When a substitutional Al impurity at the C site in 4H-SiC (4H, h-site C, charge +4, 1 unpaired electron, Al relaxed away from the site like an interstitial beside a vacancy, defect density 1e20 cm⁻³, without scattering by free carriers) is calculated with r2SCAN + T-matrix and Boltzmann transport (remark: this method missed its lab check on dopants that give free carriers; the defect's scattering is probably a little low; leaves out scattering by the defect's spin or reorientation; rough, as its electronic state depends on the k-points), the 300 K lattice thermal conductivity k_⊥c is 132 W m-1 K-1 and the κ_L ∥ c at 300 K is 118 W m-1 K-1. We ran r2SCAN + T-matrix and Boltzmann transport on Gd on Ga's site in ZnInGaO4 (R3m) (ordered model, neutral, 1e20 defects/cm³, averaged over directions) (remark: this method missed its lab check; the real, disordered material conducts heat much less well) and found that its phonon thermal conductivity at 300 K with mean free paths limited to 20 nm by boundary scattering is 4.92 W m-1 K-1, its phonon thermal conductivity at 300 K with mean free paths limited to 100 nm by boundary scattering is 8.11 W m-1 K-1 and its phonon thermal conductivity at 300 K with mean free paths limited to 1000 nm by boundary scattering is 13.2 W m-1 K-1.